Relaxed structures from a DFT study of interstitial C near the interface of nitrided SiO2 on the polar faces of 4H-SiC

They can include metastable forms and reference structures, such as a clean host or a free molecule. Learned potentials proposed many of the starting structures, and made any amorphous part.

A periodic cell (C84H3N13O62Si122, charge +1, net moment 1 μB), relaxed in r2SCAN:
284
Lattice="11.0972 0 0 -0.4268 11.089 0 -0.4669 -0.38 26.8402" pbc="T T T"
N 4.888 10.067 0.28
C 8.005 0.698 0.54
C 1.999 2.085 0.725
C 6.421 6.38 0.742
C 3.282 7.276 0.683
C 0.263 7.935 0.683
C 5.728 9.259 0.667
C 10.131 2.943 0.793
N 4.935 1.516 0.932
C 1.216 5.057 0.87
N 8.523 8.723 0.882
N 2.302 10.311 0.949
N 10.508 10.982 0.908
N 7.109 3.563 0.969
N 4.183 4.331 0.98
N 9.287 5.797 1.005
Si 7.386 9.993 1.25
Si 9.722 1.16 1.317
Si 5.054 7.564 1.294
Si 2.002 8.566 1.329
Si 10.139 9.269 1.315
Si 3.867 11.008 1.333
Si 1.484 0.376 1.388
Si 6.665 1.89 1.354
Si 3.704 2.681 1.383
Si 0.748 3.345 1.436
Si 8.789 4.118 1.433
Si 5.864 4.712 1.447
Si 2.922 5.522 1.447
Si 8.104 7.029 1.406
Si -0.134 6.245 1.471
C 7.136 10.011 3.148
C 9.677 1.142 3.217
C 6.7 1.851 3.235
C 5.01 7.762 3.177
C 1.994 8.506 3.219
C 10.147 9.242 3.22
C 4.13 10.743 3.175
C 1.555 0.402 3.269
C 3.691 2.617 3.273
C 0.735 3.345 3.301
C 8.829 4.085 3.298
C 5.858 4.818 3.304
C 2.877 5.572 3.306
C -0.113 6.291 3.319
C 7.995 7.046 3.27
Si 6.272 0.14 3.841
Si 6.719 8.28 3.849
Si 3.707 9.01 3.828
Si 8.857 10.493 3.85
Si 3.266 0.893 3.896
Si 0.287 1.623 3.91
Si 8.399 2.354 3.896
Si 5.416 3.085 3.91
Si 2.436 3.842 3.937
Si 10.542 4.567 3.933
Si 7.561 5.32 3.928
Si 4.581 6.043 3.918
Si 1.591 6.796 3.919
Si 9.703 7.538 3.913
Si 0.73 9.752 3.89
C 6.273 0.131 5.747
C 3.717 9.007 5.74
C 8.835 10.481 5.746
C 3.292 0.874 5.779
C 0.295 1.615 5.789
C 8.407 2.352 5.782
C 5.429 3.093 5.789
C 2.441 3.84 5.809
C 10.545 4.574 5.806
C 7.557 5.325 5.801
C 4.581 6.064 5.792
C 1.588 6.797 5.8
C 9.69 7.539 5.792
C 6.699 8.281 5.751
C 0.731 9.741 5.776
Si 1.58 0.375 6.405
Si 9.685 1.114 6.401
Si 6.704 1.855 6.412
Si 3.725 2.604 6.418
Si 0.73 3.341 6.424
Si 8.832 4.085 6.414
Si 5.854 4.823 6.427
Si 2.873 5.568 6.425
Si -0.128 6.307 6.419
Si 7.981 7.049 6.42
Si 4.997 7.788 6.41
Si 2.013 8.518 6.421
Si 10.12 9.259 6.415
Si 7.126 9.997 6.397
Si 4.144 10.728 6.403
C 1.586 0.369 8.279
C 9.688 1.106 8.273
C 6.705 1.86 8.298
C 3.732 2.605 8.29
C 0.735 3.341 8.295
C 8.827 4.09 8.28
C 5.848 4.822 8.308
C 2.879 5.566 8.296
C -0.132 6.312 8.289
C 7.981 7.048 8.306
C 4.994 7.781 8.298
C 2.011 8.516 8.314
C 10.12 9.264 8.302
C 7.126 9.996 8.289
C 4.141 10.728 8.297
Si -0.116 -0.102 8.939
Si 7.985 0.629 8.935
Si 4.997 1.367 8.939
Si 2.034 2.083 8.895
Si 10.092 2.84 8.874
Si 7.13 3.592 8.938
Si 1.164 5.099 8.899
Si 9.268 5.807 8.937
Si 6.273 6.549 8.945
Si 8.412 8.775 8.94
Si 5.421 9.497 8.944
Si 4.144 4.329 8.953
Si 3.29 7.283 8.959
Si 0.295 8.026 8.954
Si 2.432 10.239 8.955
C 10.086 2.838 10.72
C -0.108 -0.094 10.84
C 7.989 0.635 10.829
C 4.993 1.368 10.832
C 2.045 2.072 10.752
C 7.138 3.598 10.829
C 1.166 5.11 10.756
C 9.272 5.804 10.835
C 6.276 6.548 10.837
C 8.415 8.782 10.831
C 5.415 9.487 10.842
C 4.148 4.33 10.857
C 3.282 7.274 10.862
C 0.282 8.022 10.859
C 2.426 10.233 10.863
Si 0.733 3.337 11.161
Si 9.71 1.146 11.444
Si 6.7 1.874 11.447
Si 8.866 4.066 11.446
Si 7.991 7.051 11.443
Si 1.591 0.397 11.509
Si 3.706 2.602 11.469
Si 5.866 4.824 11.484
Si 2.847 5.544 11.497
Si -0.12 6.28 11.496
Si 4.988 7.754 11.498
Si 1.987 8.499 11.492
Si 10.12 9.284 11.482
Si 7.121 10.002 11.459
Si 4.142 10.729 11.467
C 0.736 3.331 12.884
C 9.727 1.173 13.34
C 6.686 1.886 13.314
C 8 7.061 13.305
C 7.112 10.011 13.345
C 3.691 2.613 13.376
C 8.902 4.053 13.364
C 5.906 4.834 13.397
C 2.828 5.506 13.432
C -0.127 6.256 13.448
C 4.971 7.726 13.418
C 1.97 8.489 13.375
C 10.115 9.315 13.389
C 4.139 10.715 13.355
C 1.594 0.419 13.497
Si 0.36 1.841 13.908
Si 8.408 2.361 13.935
Si 2.215 3.738 13.899
Si -0.372 4.386 13.912
Si 7.664 5.335 13.933
Si 3.686 8.986 13.935
Si 6.258 0.162 13.954
Si 3.336 0.89 14.014
Si 5.425 3.13 13.997
Si 9.678 7.587 13.966
Si 6.701 8.267 13.979
Si 8.806 10.556 13.953
Si 4.554 5.966 14.063
Si 1.57 6.736 14.089
Si 0.72 9.746 14.079
C 0.737 3.302 15.205
O 7.953 5.46 15.547
H 6.711 8.261 15.459
O 3.642 0.97 15.639
O 8.391 2.192 15.574
O 3.492 8.948 15.559
O 8.558 10.739 15.588
N 6.305 0.41 15.698
O 4.556 5.682 15.704
N 9.507 7.783 15.677
N 5.379 3.105 15.758
N 0.741 9.433 15.826
N 1.638 6.801 15.866
Si 7.927 0.754 16.204
Si 5.061 1.465 16.302
H 0.723 3.276 16.294
Si 2.14 8.442 16.302
Si 8.991 6.325 16.44
Si 5.018 4.498 16.741
O 10.363 5.449 16.702
Si -0.618 8.781 16.708
Si 0.617 6.259 17.181
O 6.133 5.172 17.72
O 0.036 7.688 17.731
O 7.922 0.865 17.784
O 3.925 3.932 17.844
O 8.234 6.773 17.767
O 2.603 8.42 17.828
O 9.765 9.696 17.837
O 4.912 1.515 17.919
Si 6.882 6.348 18.532
O 1.169 5.656 18.606
O 5.962 7.673 18.702
O 0.284 0.656 18.846
Si 4.003 2.588 18.761
O 2.52 1.991 18.977
Si 10.015 10.472 19.229
Si 7.626 0.379 19.287
O 6.032 10.336 19.34
Si 2.475 8.853 19.364
O 2.079 10.42 19.375
Si 1.73 0.74 19.577
O 9.008 -0.245 19.807
Si 5.539 8.833 19.752
O 7.44 5.81 19.945
Si 0.692 6.374 20.021
O 3.95 8.774 20.01
O 10.152 6.208 20.121
O 1.438 7.835 20.1
O 7.408 1.725 20.154
O 4.634 2.794 20.229
O -0.371 9.802 20.567
Si 8.813 5.515 20.749
O 8.926 3.887 20.87
O 1.436 0.853 21.184
O 6.228 8.441 21.158
Si 7.922 2.703 21.349
O 1.208 5.646 21.386
Si 5.13 2.595 21.747
Si 0.221 10.662 21.83
O 6.549 3.362 21.931
O 5.426 1.048 22.169
O 8.588 6.129 22.223
O 7.593 10.429 22.169
O 8.666 1.836 22.506
Si 6.615 9.201 22.51
O 10.538 0.033 22.781
O 3.982 3.094 22.759
O 1.267 9.891 22.809
Si 8.985 0.325 22.995
Si 1.312 5.768 22.984
O 5.324 9.789 23.285
O 2.405 6.876 23.443
Si 5.282 0.218 23.547
O 1.822 4.351 23.548
Si 7.741 6.61 23.485
O 7.36 8.166 23.462
O 6.389 5.726 23.651
O -0.067 6.148 23.734
O 3.729 0.186 23.921
Si 3.179 3.645 24.032
Si 2.028 10.333 24.173
O 8.641 0.015 24.572
O 6.144 0.86 24.791
O 4.194 4.673 24.771
Si 5.307 5.833 24.83
O 8.643 6.517 24.808
O 4.6 7.304 24.808
Si 2.991 7.491 24.803
O 2.53 9.014 24.953
O 1.508 0.121 25.145
O 2.648 2.529 25.083
Si 10.143 6.055 25.082
O -0.06 2.145 25.201
O 8.268 2.38 25.349
Si 7.616 0.872 25.493
O 10.012 4.471 25.457
Si 1.417 1.649 25.677
Si 9.74 2.917 25.808
O 2.504 6.657 26.129
O -0.279 7.151 26.117
O 6.174 5.759 26.196
H 0.801 4.682 26.621

A periodic cell (C84H3N13O62Si122, charge +1, net moment 1 μB), relaxed in r2SCAN:
284
Lattice="11.0972 0 0 -0.4268 11.089 0 -0.4669 -0.38 26.8402" pbc="T T T"
C 7.945 0.838 0.545
C 8.547 8.148 0.576
C 2.047 2.08 0.712
C 6.265 6.423 0.747
C 3.298 7.291 0.681
C 0.225 7.939 0.662
N 8.445 9.384 0.661
C 10.157 2.903 0.784
N 4.992 1.387 0.933
C 1.222 5.056 0.856
N 5.39 9.598 0.854
N 2.453 10.261 0.943
N 10.631 11.05 0.893
N 7.076 3.611 0.987
N 4.165 4.265 0.975
N 9.284 5.618 1.023
Si 9.748 1.156 1.306
Si 5.036 7.851 1.281
Si 2.022 8.554 1.333
Si 10.22 9.41 1.295
Si 6.969 10.262 1.26
Si 1.629 0.375 1.375
Si 6.648 1.947 1.369
Si 3.743 2.589 1.374
Si 0.778 3.329 1.427
Si 5.792 4.734 1.445
Si 2.942 5.515 1.427
Si 7.989 6.672 1.433
Si 4.114 10.777 1.368
Si 8.794 4.004 1.462
Si -0.158 6.215 1.457
C 7.137 10.034 3.149
C 9.689 1.129 3.206
C 7.984 7.027 3.25
C 4.992 7.772 3.185
C 1.993 8.495 3.223
C 10.123 9.244 3.172
C 1.591 0.385 3.257
C 6.7 1.852 3.256
C 3.709 2.589 3.268
C 0.748 3.332 3.291
C 8.827 4.044 3.32
C 5.846 4.818 3.305
C 2.882 5.563 3.291
C -0.121 6.276 3.301
C 4.139 10.732 3.252
Si 6.697 8.287 3.826
Si 8.844 10.494 3.837
Si 6.264 0.142 3.89
Si 3.291 0.872 3.912
Si 0.306 1.605 3.892
Si 8.401 2.327 3.915
Si 5.417 3.082 3.919
Si 2.453 3.828 3.922
Si 10.545 4.547 3.928
Si 7.549 5.284 3.939
Si 4.579 6.059 3.909
Si 1.59 6.782 3.906
Si 9.7 7.528 3.877
Si 3.71 9.006 3.868
Si 0.733 9.744 3.874
C 6.701 8.278 5.738
C 8.837 10.474 5.737
C 6.277 0.129 5.78
C 3.292 0.87 5.795
C 0.3 1.604 5.777
C 8.411 2.337 5.795
C 5.431 3.088 5.798
C 2.447 3.832 5.799
C 10.548 4.564 5.8
C 7.557 5.316 5.804
C 4.58 6.061 5.79
C 1.586 6.787 5.79
C 9.688 7.535 5.764
C 3.711 8.999 5.768
C 0.725 9.733 5.763
Si 1.581 0.368 6.404
Si 9.692 1.102 6.401
Si 6.705 1.852 6.428
Si 3.726 2.597 6.424
Si 0.736 3.332 6.415
Si 8.836 4.074 6.414
Si 5.848 4.819 6.43
Si 2.875 5.561 6.419
Si -0.129 6.301 6.407
Si 7.981 7.048 6.409
Si 4.998 7.781 6.412
Si 2.007 8.508 6.421
Si 10.117 9.252 6.405
Si 7.132 9.99 6.401
Si 4.14 10.723 6.42
C 1.584 0.361 8.279
C 9.691 1.098 8.274
C 6.705 1.857 8.309
C 3.732 2.601 8.295
C 0.735 3.334 8.289
C 8.827 4.085 8.28
C 5.848 4.819 8.311
C 2.878 5.561 8.292
C -0.135 6.308 8.28
C 7.982 7.043 8.299
C 4.996 7.776 8.301
C 2.006 8.51 8.315
C 10.119 9.256 8.296
C 7.129 9.989 8.291
C 4.141 10.724 8.31
Si -0.116 -0.11 8.938
Si 7.987 0.624 8.938
Si 4.996 1.363 8.947
Si 2.033 2.077 8.895
Si 10.094 2.834 8.873
Si 7.13 3.589 8.942
Si 1.163 5.094 8.893
Si 9.268 5.803 8.934
Si 6.274 6.546 8.945
Si 8.413 8.769 8.939
Si 5.422 9.493 8.948
Si 4.143 4.326 8.954
Si 3.29 7.278 8.957
Si 0.292 8.02 8.952
Si 2.43 10.233 8.958
C 10.086 2.834 10.719
C -0.109 -0.099 10.84
C 7.988 0.631 10.832
C 4.992 1.365 10.837
C 2.043 2.068 10.752
C 7.138 3.596 10.832
C 1.164 5.107 10.752
C 9.271 5.801 10.833
C 6.276 6.545 10.838
C 8.415 8.778 10.831
C 5.415 9.484 10.845
C 4.146 4.328 10.858
C 3.28 7.271 10.861
C 0.28 8.017 10.858
C 2.424 10.229 10.866
Si 0.732 3.334 11.161
Si 9.709 1.142 11.444
Si 6.7 1.872 11.449
Si 8.865 4.064 11.446
Si 7.99 7.048 11.443
Si 1.589 0.394 11.51
Si 3.704 2.6 11.471
Si 5.865 4.822 11.485
Si 2.844 5.541 11.496
Si -0.121 6.277 11.495
Si 4.987 7.752 11.498
Si 1.985 8.496 11.493
Si 10.118 9.28 11.482
Si 7.12 9.998 11.461
Si 4.141 10.726 11.469
C 0.734 3.33 12.884
C 9.726 1.171 13.341
C 6.684 1.885 13.316
C 7.998 7.059 13.306
C 7.111 10.01 13.347
C 3.689 2.612 13.377
C 8.901 4.052 13.364
C 5.904 4.833 13.397
C 2.825 5.505 13.433
C -0.128 6.255 13.449
C 4.968 7.724 13.418
C 1.967 8.488 13.376
C 10.112 9.313 13.39
C 4.137 10.713 13.358
C 1.592 0.417 13.498
Si 0.359 1.84 13.909
Si 8.407 2.359 13.936
Si 2.213 3.738 13.9
Si -0.374 4.385 13.912
Si 7.662 5.333 13.934
Si 3.684 8.985 13.937
Si 6.255 0.161 13.956
Si 3.334 0.889 14.015
Si 5.423 3.13 13.999
Si 9.676 7.586 13.968
Si 6.698 8.265 13.979
Si 8.804 10.554 13.955
Si 4.552 5.966 14.061
Si 1.568 6.736 14.091
Si 0.717 9.746 14.079
C 0.736 3.302 15.206
O 7.947 5.459 15.549
H 6.709 8.258 15.46
O 3.639 0.971 15.639
O 8.39 2.192 15.576
O 3.487 8.947 15.56
O 8.555 10.739 15.591
N 6.301 0.412 15.7
O 4.554 5.687 15.702
N 9.501 7.784 15.68
N 5.378 3.109 15.76
N 0.735 9.435 15.827
N 1.635 6.804 15.869
Si 7.924 0.755 16.206
Si 5.057 1.468 16.303
H 0.72 3.276 16.295
Si 2.134 8.447 16.305
Si 8.984 6.327 16.442
Si 5.011 4.503 16.741
O 10.357 5.451 16.704
Si -0.624 8.785 16.711
Si 0.612 6.262 17.18
O 6.117 5.182 17.73
O 0.031 7.69 17.732
O 7.916 0.867 17.786
O 3.907 3.937 17.831
O 8.224 6.775 17.768
O 2.594 8.44 17.832
O 9.762 9.698 17.845
O 4.9 1.521 17.92
Si 6.874 6.355 18.539
O 1.165 5.661 18.606
O 5.963 7.685 18.72
Si 3.99 2.599 18.755
O 0.274 0.66 18.854
O 2.511 2 18.992
Si 10.005 10.476 19.237
Si 7.619 0.389 19.291
Si 2.467 8.866 19.37
O 2.07 10.432 19.396
O 6.021 10.351 19.351
Si 1.717 0.75 19.592
O 8.995 -0.245 19.812
Si 5.532 8.846 19.766
O 7.437 5.816 19.951
Si 0.689 6.384 20.019
O 3.942 8.781 20.015
O 10.149 6.222 20.126
O 1.428 7.846 20.099
O 7.415 1.742 20.151
O 4.635 2.83 20.212
O -0.39 9.813 20.584
Si 8.811 5.53 20.756
O 8.932 3.903 20.885
O 1.41 0.868 21.197
O 6.213 8.463 21.179
Si 7.922 2.718 21.35
O 1.213 5.653 21.378
Si 5.128 2.624 21.729
Si 0.201 10.675 21.846
O 6.548 3.385 21.921
O 5.423 1.074 22.138
O 8.584 6.157 22.227
O 7.605 10.427 22.198
O 8.656 1.848 22.512
Si 6.602 9.218 22.534
O 3.981 3.123 22.742
O 10.528 0.043 22.815
O 1.255 9.899 22.811
Si 8.973 0.345 23.023
Si 1.315 5.791 22.975
O 5.323 9.835 23.303
O 2.38 6.919 23.434
Si 5.269 0.266 23.528
Si 7.735 6.618 23.493
O 7.324 8.167 23.49
O 1.825 4.381 23.553
O 6.413 5.698 23.676
O -0.077 6.164 23.711
O 3.71 0.235 23.871
Si 3.18 3.66 24.023
Si 2.036 10.356 24.158
O 8.602 0.073 24.604
O 4.607 7.313 24.722
O 6.113 0.948 24.764
O 4.195 4.674 24.777
Si 5.297 5.845 24.819
O 8.65 6.541 24.817
Si 3.007 7.526 24.783
O 2.585 9.059 24.935
O 1.511 0.124 25.142
O 2.651 2.534 25.059
Si 10.154 6.066 25.064
O -0.048 2.163 25.205
O 8.262 2.452 25.345
Si 7.568 0.962 25.496
O 10.032 4.491 25.457
Si 1.431 1.653 25.67
Si 9.75 2.934 25.808
O 2.529 6.701 26.113
O -0.276 7.172 26.103
O 6.128 5.826 26.211
H 0.809 4.675 26.607

A periodic cell (C84H3N13O62Si122, charge +2), relaxed in r2SCAN:
284
Lattice="11.0972 0 0 -0.4268 11.089 0 -0.4669 -0.38 26.8402" pbc="T T T"
N 7.862 9.223 0.149
C 7.926 0.831 0.53
C 0.297 7.866 0.64
C 2.028 2.063 0.709
C 6.336 6.491 0.744
C 3.305 7.27 0.664
C 8.624 8.453 0.681
C 10.144 2.895 0.776
N 4.974 1.401 0.931
C 1.236 5.026 0.858
N 5.269 9.628 0.856
N 2.411 10.26 0.942
N 10.568 10.97 0.893
N 7.081 3.628 0.977
N 4.185 4.283 0.974
N 9.3 5.68 1.022
Si 6.85 10.266 1.185
Si 9.712 1.131 1.302
Si 5.025 7.871 1.278
Si 2.053 8.553 1.343
Si 10.331 9.305 1.345
Si 1.586 0.36 1.367
Si 6.636 1.962 1.364
Si 3.735 2.602 1.371
Si 0.768 3.308 1.426
Si 8.791 4.031 1.444
Si 5.815 4.768 1.445
Si 2.949 5.505 1.429
Si 4.053 10.806 1.376
Si -0.121 6.182 1.472
Si 8.057 6.771 1.473
C 7.126 10.022 3.085
C 9.678 1.124 3.198
C 6.693 1.861 3.244
C 4.988 7.777 3.18
C 1.992 8.492 3.224
C 10.125 9.213 3.192
C 1.57 0.382 3.251
C 3.699 2.597 3.264
C 0.741 3.325 3.29
C 8.828 4.057 3.306
C 5.848 4.827 3.304
C 2.881 5.563 3.291
C -0.113 6.269 3.31
C 7.991 7.037 3.28
C 4.116 10.745 3.254
Si 6.69 8.294 3.826
Si 8.826 10.49 3.814
Si 6.257 0.145 3.868
Si 3.276 0.883 3.913
Si 0.293 1.603 3.894
Si 8.395 2.333 3.904
Si 5.408 3.089 3.915
Si 2.445 3.829 3.924
Si 10.546 4.54 3.933
Si 7.547 5.285 3.942
Si 4.577 6.062 3.911
Si 1.596 6.777 3.917
Si 9.707 7.508 3.911
Si 3.71 9.012 3.872
Si 0.746 9.747 3.889
C 6.696 8.28 5.735
C 8.829 10.469 5.72
C 6.275 0.128 5.762
C 3.283 0.874 5.794
C 0.293 1.603 5.776
C 8.406 2.34 5.784
C 5.425 3.09 5.793
C 2.442 3.833 5.799
C 10.545 4.563 5.802
C 7.555 5.316 5.805
C 4.577 6.062 5.789
C 1.585 6.787 5.796
C 9.689 7.53 5.781
C 3.707 9.001 5.767
C 0.722 9.733 5.768
Si 1.575 0.371 6.408
Si 9.685 1.1 6.394
Si 6.701 1.853 6.42
Si 3.72 2.6 6.425
Si 0.732 3.331 6.418
Si 8.833 4.073 6.416
Si 5.844 4.819 6.431
Si 2.873 5.56 6.423
Si -0.128 6.296 6.418
Si 7.976 7.047 6.415
Si 4.994 7.781 6.414
Si 2.006 8.506 6.428
Si 10.111 9.252 6.408
Si 7.126 9.991 6.397
Si 4.137 10.726 6.415
C 1.58 0.362 8.28
C 9.685 1.097 8.267
C 6.702 1.857 8.302
C 3.729 2.602 8.294
C 0.733 3.333 8.29
C 8.824 4.084 8.28
C 5.845 4.819 8.31
C 2.875 5.561 8.294
C -0.136 6.306 8.286
C 7.978 7.043 8.301
C 4.993 7.777 8.3
C 2.003 8.51 8.316
C 10.115 9.258 8.295
C 7.125 9.99 8.287
C 4.138 10.725 8.305
Si -0.12 -0.11 8.94
Si 7.983 0.624 8.936
Si 4.994 1.364 8.946
Si 2.031 2.077 8.897
Si 10.091 2.832 8.872
Si 7.128 3.588 8.942
Si 1.162 5.093 8.898
Si 9.265 5.802 8.937
Si 6.27 6.545 8.948
Si 8.409 8.77 8.941
Si 5.419 9.493 8.947
Si 4.141 4.325 8.958
Si 3.287 7.278 8.96
Si 0.289 8.02 8.955
Si 2.429 10.234 8.959
C 10.083 2.834 10.718
C -0.112 -0.098 10.84
C 7.985 0.632 10.829
C 4.99 1.366 10.835
C 2.042 2.068 10.754
C 7.135 3.596 10.831
C 1.162 5.107 10.755
C 9.268 5.801 10.834
C 6.273 6.545 10.838
C 8.412 8.779 10.83
C 5.412 9.485 10.843
C 4.144 4.329 10.86
C 3.278 7.271 10.862
C 0.276 8.018 10.858
C 2.422 10.23 10.865
Si 0.728 3.336 11.163
Si 9.705 1.143 11.447
Si 8.862 4.065 11.45
Si 7.987 7.049 11.447
Si 1.586 0.395 11.515
Si 6.696 1.873 11.452
Si 3.701 2.602 11.475
Si 5.862 4.823 11.49
Si 2.842 5.542 11.502
Si -0.125 6.278 11.5
Si 4.983 7.753 11.502
Si 1.981 8.497 11.496
Si 10.114 9.281 11.486
Si 7.116 10 11.464
Si 4.137 10.728 11.472
C 0.733 3.328 12.885
C 9.724 1.171 13.341
C 6.683 1.885 13.317
C 7.997 7.06 13.307
C 7.108 10.01 13.347
C 3.688 2.613 13.379
C 8.901 4.051 13.365
C 5.904 4.833 13.398
C 2.825 5.505 13.435
C -0.129 6.254 13.45
C 4.967 7.724 13.419
C 1.966 8.487 13.375
C 10.111 9.313 13.391
C 4.136 10.714 13.357
C 1.591 0.416 13.498
Si 0.355 1.84 13.913
Si 8.404 2.36 13.941
Si 2.211 3.738 13.905
Si -0.376 4.385 13.918
Si 7.661 5.334 13.939
Si 3.681 8.986 13.94
Si 6.253 0.162 13.962
Si 3.332 0.89 14.021
Si 5.422 3.131 14.007
Si 9.674 7.587 13.973
Si 6.697 8.265 13.984
Si 8.801 10.554 13.959
Si 4.551 5.966 14.069
Si 1.567 6.738 14.096
Si 0.715 9.745 14.085
C 0.733 3.3 15.207
H 6.706 8.259 15.464
O 3.639 0.973 15.642
O 8.39 2.191 15.578
O 7.951 5.457 15.55
O 3.486 8.951 15.56
O 8.553 10.739 15.592
N 6.3 0.413 15.703
O 4.559 5.687 15.707
N 9.5 7.783 15.682
N 5.377 3.11 15.764
N 0.734 9.434 15.828
N 1.639 6.805 15.869
Si 7.923 0.754 16.212
Si 5.056 1.47 16.311
H 0.718 3.274 16.296
Si 2.136 8.449 16.31
Si 8.989 6.323 16.447
O 10.366 5.449 16.696
Si -0.624 8.783 16.716
Si 5.016 4.505 16.751
Si 0.617 6.26 17.181
O 6.125 5.18 17.736
O 0.034 7.687 17.732
O 7.917 0.865 17.791
O 3.91 3.938 17.836
O 8.236 6.765 17.776
O 2.598 8.442 17.835
O 9.761 9.697 17.846
O 4.901 1.524 17.926
Si 6.885 6.351 18.549
O 1.174 5.658 18.602
O 5.976 7.683 18.722
Si 3.994 2.603 18.765
O 0.287 0.652 18.856
O 2.518 2.001 19.01
Si 10.012 10.473 19.238
Si 7.627 0.388 19.298
Si 2.479 8.864 19.376
O 6.032 10.347 19.361
O 2.083 10.43 19.407
Si 1.726 0.746 19.601
O 9.007 -0.24 19.818
Si 5.543 8.841 19.769
O 7.451 5.819 19.964
Si 0.706 6.377 20.017
O 3.954 8.774 20.018
O 10.168 6.217 20.135
O 1.441 7.84 20.103
O 7.425 1.743 20.156
O 4.645 2.842 20.219
O -0.384 9.799 20.58
Si 8.827 5.53 20.763
O 8.945 3.905 20.894
O 1.412 0.856 21.206
O 6.221 8.452 21.184
Si 7.938 2.717 21.353
O 1.242 5.638 21.371
Si 5.145 2.618 21.73
Si 0.205 10.658 21.845
O 6.564 3.375 21.936
O 5.424 1.06 22.123
O 8.611 6.159 22.239
O 7.596 10.434 22.196
O 8.68 1.846 22.512
Si 6.606 9.215 22.533
O 10.532 0.016 22.82
O 4.01 3.11 22.764
O 1.257 9.878 22.813
Si 8.982 0.338 23.015
Si 1.352 5.78 22.963
O 5.323 9.824 23.305
O 2.41 6.915 23.427
Si 5.266 0.255 23.512
Si 7.765 6.633 23.501
O 7.342 8.177 23.496
O 1.862 4.38 23.563
O 6.45 5.705 23.695
O -0.04 6.148 23.705
O 3.709 0.226 23.867
Si 3.213 3.656 24.038
Si 2.038 10.346 24.154
O 8.607 0.075 24.6
O 4.625 7.314 24.744
O 6.106 0.947 24.75
O 4.231 4.671 24.796
Si 5.326 5.85 24.827
O 8.695 6.574 24.826
Si 3.024 7.526 24.776
O 2.583 9.051 24.946
Si 10.184 6.049 25.045
O 1.515 0.119 25.141
O 2.664 2.538 25.081
O -0.045 2.16 25.196
O 8.256 2.455 25.337
Si 7.562 0.964 25.469
O 10.033 4.487 25.465
Si 1.436 1.649 25.66
Si 9.75 2.924 25.794
O 2.543 6.689 26.11
O -0.213 7.152 26.1
O 6.164 5.851 26.221
H 0.814 4.654 26.608
